Simulation summary

At the DFT (r2SCAN) level, a Cl-for-Cu substitution in Cu3Al in Pmmn (4e Wyckoff site of Cu, a shorter than b) (remark: not checked against measurements) shows a formation energy relative to the most stable Cl site in the extreme Cu-rich limit, where a native defect has zero formation energy of 0.57 eV, a formation energy relative to the most stable Cl site in the extreme Al-rich limit, where a native defect has zero formation energy of 0.00 eV and a formation energy above that of the most favorable Cl site, for chemical potentials at the middle of their allowed range of 0.20 eV.

At the r2SCAN+rVV10//rev-vdW-DF2 level, solid W(C7H7O2)(allyl)(CO)2 (C7H7O2 has SMILES COC([O-])=C1C=CC=C1) (hypothetical molecular crystal built by substitution into the Mo analogue's structure, C2/c, 4 f.u. per primitive cell) (remark: the same calculation in rev-vdW-DF2 missed its lab check on differences between like compounds) shows a static sublimation energy without vibrational contributions of 131.9 kJ/mol and a heat of sublimation at 298 K (approximated as static energy − 2RT) of 126.9 kJ/mol.

At the r2SCAN-D4/SMD//B3LYP-D4 with no outer waters level, the aqueous conversion of [In(HCO3)(OH)(H2O)4]⁺ (octahedral, singlet, ligand bound by 1 O, protonated at O) to [In(CO3)(H2O)4]⁺ (octahedral, singlet, ligand bound by 2 O) (balanced by liquid water; ligand, in any protonation state: carbonate) (remark: not checked against measurements) shows a standard Gibbs free energy change at 25 °C of 21.4 kJ/mol.

According to r2SCAN with spin–orbit coupling + Boltzmann transport with a constant relaxation time, Sr3In4Pb in Cmcm (r2SCAN structure, axes a < b < c) (remark: the same calculation in r2SCAN missed its lab check on Hall coefficients for a constant mean free path; the mean Hall coefficient's sign depends on the scattering that is assumed; so anisotropic that a polycrystal's value can lie far from the mean) has a weak-field ordinary Hall coefficient at 295 K with the magnetic field along the a axis of -30.7 ×10⁻¹⁰ m³/C, an ordinary Hall effect (OHE) coefficient in a weak b-axis magnetic field at 295 K (negative for electrons) of 4.24 ×10⁻¹⁰ m³/C, an ordinary weak-field Hall coefficient at 295 K with the field along the c axis (negative for electron-like carriers) of 73.4 ×10⁻¹⁰ m³/C and an ordinary ⟨RH⟩ (295 K, B → 0, orientation average) of 15.6 ×10⁻¹⁰ m³/C.

According to HSE06 on r2SCAN geometries, an In atom (neighbours O at 2.04, 2.07, 2.07 and 2.12 Å; nearest metal Zn at 3.23 Å; 2.21 Å from the defect) at an O vacancy (charge +2; the missing O was bonded to 3 In and 1 Zn; nearest metals In at 2.2 Å, In at 2.6 Å, Zn at 2.7 Å, In at 2.7 Å and In at 3.3 Å) in amorphous oxide with a metal composition of In:Ga:Zn = 2:1:1 (remark: such values missed their lab check, which had only other elements; a learned potential made the glass; includes a lasting rearrangement of the glass) has a ¹¹⁵In NMR quadrupolar coupling parameter C_Q of 313 MHz and an asymmetry parameter of the nuclear quadrupole interaction of 0.27.

At the HSE06 ΔSCF on r2SCAN+rVV10 geometries level, a Sn atom (bonded to 4 N, and to N of the surface) of intact adsorbed Sn(NMe2)4 on amorphous Si3N4 with 4.3 NH2 and 4.3 NH per nm² (coverage 0.86 per nm²) (remark: its lab check passed, but had no case like this; one small patch, and a learned potential made the glass; the surface is metastable, as it has a lower form; partly dissociated, with a bond stretched by over 18%; its calibration, in a metal, may not carry over; a bond of the surface opens; less sure, as electrons probably drifted into a level that the hole pulls down) shows a binding energy Eb of the tin 3d5/2 level with respect to the vacuum level of the surface without adsorbates (calibrated to one measured line) of 491.16 eV.

At the PBE0-D3(BJ)//ωB97X-D3(BJ) level, the gas-phase ion-pair formation e⁻ + CClBrI2 → CClBrI⁺ + I⁻ + e⁻ (remark: not checked against measurements) shows a thermochemical threshold at 0 K of 6.32 eV.

According to PBEsol + a Boltzmann size-effect model, 4H-Ag (orientation-averaged, single crystal, diffuse surface scattering (p = 0)) (remark: not checked against measurements) has a 295 K resistivity of a square nanowire, 5 nm × 5 nm cross-section of 18.2 μΩ-cm, a 295 K resistivity of a square nanowire, 10 nm × 10 nm cross-section of 10.1 μΩ-cm, a 295 K resistivity of a square nanowire, 20 nm × 20 nm cross-section of 5.95 μΩ-cm and a 295 K resistivity of a square nanowire, 50 nm × 50 nm cross-section of 3.41 μΩ-cm.

At the r2SCAN on r2SCAN+rVV10 geometries level, a free-standing (111) slab of monoclinic (P21/c) HfO2 with 5 cation layers (2x1 slab supercell without adsorbates) (remark: not checked against measurements) shows a surface energy (mean of both faces) of 1.5 J/m^2, a ΔE_tot w.r.t. the bulk P21/c phase of 450.9 meV per cation and an absolute vacuum-level difference between the two surfaces of 0.00 eV.

According to DFT (r2SCAN), the recoil ejection of SiH from the surface of Si(100)-(2×1), with one H on each dimer atom (kick along the outward normal to the group SiH as a whole, which has 3 Si-Si bonds to the surface and whose Si lies 1.39 Å below the highest atom, 1.18 nm² cell at 0 K) (remark: Bader's method divides the host's own bonds unreliably) has a net Bader charge of the kicked silicon atom prior to recoil of 0.60 e and a mean Bader charge ⟨q_Si⟩ of its bonding partners before the recoil of 0.22 e.

At the r2SCAN+rVV10 level, the etch step (*Ge)3GeH + HBr(g) → (*Ge)2GeHBr + *GeH (HBr breaking the Ge-Ge back bond) on H/Ge(111) at a coverage of one H on every top-layer Ge atom (simulation box with 1.25 nm² in-plane area) shows a Δμ⊥ per cell (initial surface → TS, outward positive) of -0.59 e Å, a Hirshfeld partial charge on the reacting bromine in the transition state of -0.29 e, a Hirshfeld partial charge on the reacting hydrogen in the transition state of -0.04 e and a μ⊥(products adsorbed) − μ⊥(initial surface) per cell, positive toward the vacuum of -0.20 e Å.

At the harmonic transition-state theory on RPBE//rev-vdW-DF2 level, the step in which adsorbed Al(CH3)3Cl and adsorbed ScCl2 react to give adsorbed Al(CH3)2Cl and adsorbed Sc(CH3)Cl2 on Al/Sc-terminated Al3Sc(111) (remark: an adsorbate has partly split; the saddle is only one stage's, and another may be higher; DFT didn't follow the whole path) shows a base-10 logarithm of the per-site forward rate constant in s⁻¹ at 200 °C and unit coverages of 10.4, a base-10 logarithm of the per-site forward rate constant in s⁻¹ at 300 °C and unit coverages of 10.7 and a base-10 logarithm of the per-site forward rate constant in s⁻¹ at 400 °C and unit coverages of 11.0.

According to r2SCAN+rVV10, V adatom on a free-standing InSe monolayer containing a single top-layer Se vacancy (at the first-order saddle point of the penetration path) has a distortion energy of the sheet of 2.15 eV.

According to DFT (r2SCAN), a Zn atom (neighbours O at 1.84, 1.91 and 2.01 Å; nearest metal Zn at 2.90 Å; 1.96 Å from the defect) at an O vacancy (charge +1; the missing O was bonded to 2 In and 2 Zn; nearest metals Zn at 2.0 Å, In at 2.1 Å, In at 2.3 Å, Zn at 2.4 Å and In at 3.2 Å) in amorphous oxide with a metal composition of In:Ga:Zn = 1:1:2 (remark: not checked against measurements; a learned potential made the glass; the isotropic part lacks core polarization; this form is never the stable one in HSE06) has an isotropic ⁶⁷Zn hyperfine coupling constant of 23.5 MHz, a ⁶⁷Zn hyperfine tensor eigenvalue closest to zero of 16.2 MHz, a ⁶⁷Zn hyperfine tensor eigenvalue of second-largest magnitude of 21.3 MHz and a largest-magnitude ⁶⁷Zn A-tensor principal component of 33.2 MHz.

According to DFT (r2SCAN), an In atom (bonded to 6 O at 2.13 to 2.38 Å) in amorphous ternary oxide containing indium and zinc in a mole ratio of 1 to 3 (pristine structure from quench run 2) (remark: such values missed their lab check, which had only other elements; a learned potential made the glass) has a ¹¹⁵In NMR quadrupolar coupling parameter C_Q of 121 MHz and an asymmetry parameter of the nuclear quadrupole interaction of 0.51.

At the transition-state theory on rev-vdW-DF2//r2SCAN+rVV10 level, RuO4 adsorbed on a full inhibitor layer of pivalic acid (bound by tBuCOOH + OH* → C5H9O2* + H2O; 2.8 per nm²) on amorphous SiO2 with 4.1 OH/nm² (1.45 nm² slab cell, gas phase at 10 Pa) (remark: not checked against measurements; one patch of a glass that a learned potential made; the slab has a lower form; with estimated vibrations) shows a log10 of the equilibrium fractional coverage of the molecular (non-dissociated) precursor state at 250 °C, ignoring its reactions of -7.9.

At the DD-PBE0 level, an O2 molecule at an interstitial site in amorphous InGaZnO with an In:Ga:Zn ratio of 1:2:1 (at a site beside a void where it rests at charge 0 as a triplet O2 molecule, with O bonded to In at 2.59 Å, and O bonded to In at 2.45 Å) (remark: a learned potential made the glass; not checked against measurements, and a related check on crystals missed; one site in one model) shows a transition level (0/2-) below Ec of 1.41 eV.

According to B2GP-PLYP-D3(BJ)//ωB97X-D3(BJ), the splitting of a free TaClBr2 molecule into neutral TaClBr and Br fragments (remark: not checked against measurements; a ground state's spin is unsure) has an energy required to break the bond at T = 0 K of 4.13 eV.

According to hybrid DFT (HSE06), a Si DB (back bonds: 2 Ge, 1 Si) near the HfO2/SiO2/Si0.75Ge0.25(001) interface (Si0.75Ge0.25 pseudomorphic to Si) (0.6-Å depth in Si0.75Ge0.25 relative to interface 4, where the lower (001) face of Si0.75Ge0.25 meets SiO2) (remark: one site in one model; this method failed its lab check on Si and SiC) has a vertical transition level relative to the valence band maximum of Si0.75Ge0.25, q = 0 → -1 of 0.86 eV, a Franck-Condon relaxation energy in charge state -1 after the vertical transition from 0 of 0.37 eV, a vertical transition level relative to the valence band maximum of Si0.75Ge0.25, q = -1 → 0 of 0.03 eV, a Franck-Condon relaxation energy in charge state 0 after the vertical transition from -1 of 0.46 eV and an offset ΔQ of the potential energy minima in the configuration coordinate diagram, 0/-1 of 3.3 amu^½ Å.

At the harmonic transition-state theory on r2SCAN+rVV10//rev-vdW-DF2 level, the surface step CH3N(C)CH2CCH2* + O* → CH3N(C)CH2CCH* + OH* on the (111) face of nickel (remark: the same calculation in rev-vdW-DF2 missed its lab check on barriers) shows a base-10 logarithm of the per-site forward rate constant in s⁻¹ at 200 °C and unit coverages of 4.9, a base-10 logarithm of the per-site forward rate constant in s⁻¹ at 300 °C and unit coverages of 6.3, a base-10 logarithm of the per-site forward rate constant in s⁻¹ at 400 °C and unit coverages of 7.4 and a log10(k_rev/s⁻¹) at 300 °C, per site at unit coverages of -0.1.

According to rev-vdW-DF2, the surface step Rh(CH2CHCH2)2* + H* → Rh(CH2CHCH2)* + CH3CHCH2* on the (211) face of rhodium (remark: this method missed its lab check; the saddle is only one stage's, and another may be higher; DFT didn't follow the whole path; an earlier saddle may be higher) has a barrier height from the separately adsorbed reactants of 0.82 eV.

At the DFT (r2SCAN) level, P-doped SiGe (F-43m, 8.7×10²⁰ cm⁻³, 3.7% of Ge sites substituted) (chemically ordered alloy, periodic neutral impurities, r2SCAN lattice of the undoped host, spin-orbit coupling neglected) (remark: the same calculation in HSE06 missed its lab check) shows a calculated carrier-induced bandgap shift at matched electron density (undoped host, uniform neutralising background) of -0.010 eV, an optical effective mass of the undoped host with the same number of electrons added in a jellium background of 0.376 m₀ and a Drude plasma frequency of the pristine host with the same electron concentration and a uniform compensating background of 1.78 eV.

According to harmonic transition-state theory on RPBE//rev-vdW-DF2, the surface reaction cyclo[C(CC)CHCHCHCHCH](ads) → cyclo[C(CC)CCHCHCHCH](ads) + H(ads) on Mo(111) (remark: a lower minimum than the products' lies just after the saddle) has a log10(k_rev/s⁻¹) at 300 °C, per site at unit coverages of 4.3.

According to HSE06 ΔSCF, a Si atom (bonded to 3 Si at 2.35 to 2.39 Å; 0.0 Å from the defect's centre; 0.3 Å into the Si from the Si/SiO2 interface at the channel's upper face) at a Si dangling bond (backed by three Si) (charge -1; 0.3 Å into the Si from the Si/SiO2 interface at the channel's upper face) in a stack of Al-doped HfO2/SiO2 dielectric stack on the (001) surface of silicon (remark: atoms' shifts narrowly missed their lab check; one small model of the interface; the frozen core made Si's shifts 12% too large in test molecules) has a Si 2p core-level shift relative to the mean binding energy inside defect-free Si of -1.54 eV.